Calculated properties

Task: estimate the PBE0-D3(BJ) on a saddle from the learned potential OrbMol-v2 result for the gas-phase reaction Ti(N(CH3)2)4 + SiH3NHSiH3 → Ti(N(SiH3)2)(N(CH3)2)3 + HN(CH3)2 (second reactant: a molecular model of an imide bridge; surface modeled: silicon nitride) (remark: not checked against measurements; DFT didn't confirm this saddle).
Answer: electronic energy of the transition state for step 1 of 2 on the singlet pathway relative to the separated reactants 10.3 kJ/mol

Task: estimate the r2SCAN-D4 on a saddle from the learned potential OrbMol-v2 result for the gas-phase reaction Cu(acac) + CH$_{4}$ → CuH(acac)(CH$_{3}$) (acac: acetylacetonate) (remark: not checked against measurements; DFT didn't confirm this saddle).
Answer: transition-state electronic energy relative to the separated reactants, triplet path 284.4 kJ/mol

Q: What does ωB97M-V on a saddle from the learned potential OrbMol-v2 give for the gas-phase abstraction MoCp2Cl2 + SiH3 → MoCp2Cl + SiH3Cl (remark: not checked against measurements; DFT didn't confirm this saddle)?
A: The ΔE$_{el}$(TS) vs. isolated reactants for the S = 1/2 path is 10.1 kJ/mol.